DFT results

Formula, Space group, Case, Theory, Remark, Average electron effective mass [mₑ]
Hg3AsSe4I, P63mc, at 3 GPa, RPBE, "doubtful: the k-points may have missed a band edge, or a crossing of bands", 0.18
ordered PbS0.5Se0.25Te0.25, Pm, -, rev-vdW-DF2, -, 0.38
Ba3Ti2SnO9, Cmmm, at 10 GPa, LAK, -, 2.05
LiCuO, I4/mmm, applied [110]–[001] shear of +1.12%, PBEsol+D3(BJ), -, 0.57
Tl3TaSe4, I-43m, lattice fixed to that of Tl3VSe4, DFT-PBEsol, -, 0.59
In2Ga3Al3N8, Pm, -, DFT (LDA), -, 0.19
TaVO5, P2/m, external pressure of 5 GPa, DFT-PBEsol, doubtful, 0.77
SnCdF4, R-3m, -, DFT-PBE, -, 0.57
ordered In0.25Ga0.25Al0.5P, R3m, "+1.5% [0001] uniaxial strain, lateral dimensions fixed", DFT (LDA), -, 0.32
ordered Cd0.25Hg0.25Zn0.5S, Cm, -, DFT-PBE, -, 0.12
Pb4SnSeTe4, Imm2, -, DFT-PBE, doubtful, 0.14
ordered Ba0.75Sr0.25Te, Pm-3m, -2% [110] uniaxial strain, DFT (LDA), -, 0.29